Computed values

At the DFT (LDA) level, a (11-20) film of ScCu4P2 (about 8 Å thick (on the ordered crystal's own axes), with Ag for the outermost Cu) shows a theoretical VBM–CBM gap of 0.00 eV.
According to DFT-PBEsol, the (10-10) surface of Nb2FeGa3 (P63/mmc) (4.4 Å film) has a theoretical VBM–CBM gap of 0.00 eV.
At the DFT-PBEsol level, Ag4AlIn3Se8 (C2) (remark: doubtful: the gap is so narrow that the bands may be crossed or inverted) shows a theoretical VBM–CBM gap of 0.11 eV.
At the HSE12 level, orthorhombic Cu₂MgSiS₂Te₂ (Fmm2) shows a theoretical VBM–CBM gap of 1.74 eV.
At the hybrid DFT (HSE06) level, the (110) surface of ScZrZn2 (Fm-3m) (11.6 Å film) shows a theoretical VBM–CBM gap of 0.00 eV.
At the DFT (r2SCAN) level, the (110) surface of MnNi2Ga3 (P4/mmm) (3.9 Å film) shows a theoretical VBM–CBM gap of 0.00 eV.
At the hybrid DFT (HSE06) level, a (101̄0)-oriented surface of trigonal Cu₂Pt₃ (P3̄m1) (4.7 Å film) shows a theoretical VBM–CBM gap of 0.00 eV.
At the hybrid DFT (HSE06) level, a (112̄0)-oriented surface of trigonal Bi₂ZnO₆ (P3̄1m) (8.2 Å film) shows a theoretical VBM–CBM gap of 2.24 eV. Experimentally, bulk Bi2ZnO6 (P42/mnm) has an optical gap of 1.53 eV (diffuse reflectance).
According to DFT (r2SCAN), MnCo3Al4 (P4/mmm) (remark: doubtful) has a theoretical VBM–CBM gap of 0.00 eV.
At the HSEsol level, Rb4I3BrF4 (Amm2) shows a theoretical VBM–CBM gap of 2.69 eV.
At the r²SCAN+D3(BJ)-ATM level, a (001)-oriented surface of monoclinic In₃Pd₂Sr₂ (C2/m) (13.9 Å film) shows a theoretical VBM–CBM gap of 0.00 eV.
According to hybrid DFT (HSE06), the (110) surface of HgTl (Pm-3m) (13.3 Å film) has a theoretical VBM–CBM gap of 0.00 eV.
At the mBEEF level, the (100) surface of CeRh2Sn2 (P4/nmm) (4.4 Å film) shows a theoretical VBM–CBM gap of 0.00 eV.
At the r²SCAN+D3(BJ) level, an ultrathin sheet of monoclinic ReMoS₄ (Pc) (1 layer) shows a theoretical VBM–CBM gap of 0.00 eV.
According to SCAN+rVV10, hexagonal Au₃Pt (P6̄m2) has a theoretical VBM–CBM gap of 0.00 eV.
At the hybrid DFT (HSE06) level, the (010) surface of GaAl2As3 (Cmc21) (10.4 Å film) shows a theoretical VBM–CBM gap of 2.00 eV.
According to evGW0@r²SCAN, tetragonal CaSrB₄C₄ (I422) has a theoretical VBM–CBM gap of 1.06 eV.
According to HSEsol, tetragonal CoCuLaP₂ (I4̄m2) has a theoretical VBM–CBM gap of 0.00 eV.
At the DFT (r2SCAN) level, a (101̄1)-oriented surface of rhombohedral Pd₄Rh (R3̄m) (7.1 Å film) shows a theoretical VBM–CBM gap of 0.00 eV.
According to vdW-DF, the (11-20) surface of Sr2IrZn (R3m) (19.5 Å film) has a theoretical VBM–CBM gap of 0.00 eV.
At the DFT-PBEsol level, monoclinic Au₂Ag₇ (C2/m) shows a theoretical VBM–CBM gap of 0.00 eV.
According to DFT-PBEsol, a (101)-oriented surface of tetragonal CoNb₄As (P4/mcc) (7.8 Å film) has a theoretical VBM–CBM gap of 0.00 eV.
According to mBEEF, hexagonal W₆P₅N (P6̄2m) has a theoretical VBM–CBM gap of 0.00 eV.
According to HISS+SOC, a (110) film of Sc3AuAl2 (about 10 Å thick) has a theoretical VBM–CBM gap of 0.00 eV.